unfunctionalized (10-10) face of ZnO in the wurtzite structure, surface Zn atom (bonded to 3 O, and to O of the adsorbate; 0.1 Å above the adsorbate-free surface's top heavy atom) beside reacted acetic acid (split into C2H3O2 (on Zn) and H (on O)), adsorbed at an areal density of 0.75/nm² / r²SCAN ΔSCF on r²SCAN+rVV10 geometries (remark: its calibration, in a metal, may not carry over; other products may be lower) / E_B(Zn 2p3/2) (adsorbate-free surface E_vac = 0, calibrated to one experimental line): 1026.08 eV